(0001)-oriented wurtzite Al₀.₆₇Sc₀.₃₃N between shorted (111)-oriented aluminum electrodes, 8 cation planes thick, ordered alloy with zigzag chains of the rarer cation, fcc Al strained to fit the film, abrupt single-domain model, polarized from bottom to top, with one N vacancy in the layer of cation plane 5 from the bottom, one per 55 Å², neutral cell | r2SCAN+rVV10 (remark: not checked against measurements; an electrode reconstructed) | relaxed vacancy–Sc nearest-neighbor distance 2.10 Å | relaxed vacancy–N nearest-neighbor distance 2.93 Å | relaxed vacancy–Al nearest-neighbor distance 1.89 Å